When P63/mmc Hf(0001) on P63/mmc BN(0001), fit 2 is calculated with r2SCAN+rVV10, the shortest interfacial contact distance is 2.33 Å and the interface dipole Δ is 1.37 eV. We ran r2SCAN+rVV10 with HSE06 band edges on F-43m ZnSe(110) on I-42d ZnSnP2(110) and found that its valence band offset of ZnSe with respect to ZnSnP2 is -0.534 eV and its conduction band offset of ZnSe with respect to ZnSnP2 is 0.0901 eV. When the rhombohedral RhF3(01-12)/hexagonal GaN(10-10) interface is calculated with r2SCAN+rVV10 with HSE06 band edges, the valence band offset of RhF3 with respect to GaN is -1.01 eV and the conduction band offset of RhF3 with respect to GaN is -1.00 eV. When BiLa3O6 (P2_1/m) is calculated with r2SCAN, the net magnetic moment μ is 0.00 μB per atom. When the trigonal CaCd2P2(0001)/trigonal SrMg2N2(0001) interface is calculated with r2SCAN+rVV10, the work of separation W_sep is 0.808 J m⁻², the shortest interfacial contact distance is 2.45 Å and the interface dipole Δ is 0.988 eV. When the tetragonal BaTiO3(100)/tetragonal SrO2(001) interface is calculated with r2SCAN+rVV10, the work of separation W_sep is 0.693 J m⁻². When Fm-3m Pt(111) on P21/c NdCuS2(001), fit 2 is calculated with r2SCAN+rVV10 with HSE06 band edges (remark: this method failed a lab check: a barrier's change between two metals on one substrate; 4f levels left out), the ΦBn is 1.28 eV and the ΦBp is 0.789 eV. When orthorhombic PbZrO3(001) covered by orthorhombic SrNbO3(010) is calculated with r2SCAN+rVV10 with HSE06 band edges (remark: this method failed a lab check: a barrier's change between two metals on one substrate), the ΦBn is -0.219 eV and the ΦBp is 3.75 eV.